Q: What does HSE give for LiBaBi [P4/nmm]?
A: The theoretical band-gap energy is 0.67 eV.